Compound & Symmetry & Case & Method & Remark & Surface formation energy [J/m²] \\
\hline
(110)-oriented zinc-blende cuprous iodide surface & - & film 14.8 angstroms in thickness & GGA-PBE & doubtful: it includes the strain energy of another functional's geometry & 0.12 \\
(010)-oriented monoclinic Ga$_4$InAlAs$_6$ surface & Cm & film 12.2 angstroms in thickness & LDA & doubtful: it includes the strain energy of another functional's geometry & 0.78 \\
Cd5S4Se & R3m & (11-20) surface, 8.3 Å film & r²SCAN & doubtful: it includes the strain energy of another functional's geometry & 0.42 \\
(010)-oriented orthorhombic NiCoSi$_2$ surface & Pmn2$_1$ & film 15.5 angstroms in thickness & RPBE & doubtful: it includes the strain energy of another functional's geometry & 2.48 \\
WRuO4 & P-421m & (100) surface, 9.5 Å film & GGA-PBEsol & - & 1.50 \\
(11$\bar{2}$0)-oriented trigonal GaBNSb surface & P3m1 & film 5.2 angstroms in thickness & vdW-DF-cx & doubtful: it includes the strain energy of another functional's geometry & 0.54 \\
(001)-oriented gamma-CuTi surface & P4/nmm & film 11.7 angstroms in thickness & GGA-PBEsol & - & 2.73 \\
(11$\bar{2}$0)-oriented trigonal Zn$_2$SeTe surface & P3m1 & film 4.2 angstroms in thickness & PET-OMat-S (machine-learned potential) & - & 0.16 \\
(100)-oriented tetragonal Pd$_2$CaAs$_2$ surface & I4/mmm & film 6.4 angstroms in thickness & MACE-MPA-0 (machine-learned potential) & - & 0.74 \\
IrCoSi2 & P21 & (001) surface, 13.7 Å film & SevenNet-l3i5 (machine-learned potential) & - & 1.17 \\
NbMoN2 & P-6m2 & (11-20) surface, 5.9 Å film & AM05 & doubtful: it includes the strain energy of another functional's geometry & 2.09 \\
(100)-oriented tetragonal AlB$_2$N$_3$ surface & I$\bar{4}$m2 & film 6.8 angstroms in thickness & PET-OMAD-S+D3(BJ) (machine-learned potential) & - & 2.64 \\